Computed values

## Ni2RhPt (P4/mmm)
DFT-r2SCAN results
bare Drude plasma energy: 6.80 eV
lowest bare plasma energy over all polarisations: 6.00 eV
lowest plasmon excitation energy: 23.04 eV
plasmonic figure of merit −ε′/ε″ at 633 nm: 0.70
solar absorptance at zero transmittance: 25 %
visible light transmittance of a 10 nm film: 16 %

## RhNiCr2 (No. 123)
DFT-r2SCAN results
bare Drude plasma energy: 5.21 eV
lowest bare plasma energy over all polarisations: 5.06 eV
lowest plasmon excitation energy: 11.06 eV
solar absorptance at zero transmittance: 36 %
visible light transmittance of a 10 nm film: 12 %
width of the hyperbolic frequency range: 0.00 eV

## RuPrSi2 (No. 11)
DFT-r2SCAN results
bare Drude plasma energy: 3.65 eV
lowest bare plasma energy over all polarisations: 2.93 eV
lowest plasmon excitation energy: 16.55 eV
solar absorptance at zero transmittance: 52 %
visible light transmittance of a 10 nm film: 29 %
width of the hyperbolic frequency range: 0.00 eV

## InPt9Mg2 (No. 123)
DFT-r2SCAN results
bare Drude plasma energy: 5.10 eV
lowest bare plasma energy over all polarisations: 4.22 eV
lowest plasmon excitation energy: 19.63 eV
solar absorptance at zero transmittance: 33 %
visible light transmittance of a 10 nm film: 13 %
width of the hyperbolic frequency range: 0.00 eV